Calculated properties

Formula, Symmetry, System, Theory, Remark, Result
Ti3Ni5, Im-3m, -, SevenNet-l3i5 (machine-learned potential), without LO-TO splitting, highest Γ-point phonon frequency 296 1/cm
Bi₂Se₃, -, 2D sheet, DFT-LDA, -, ionisation energy 6.15 eV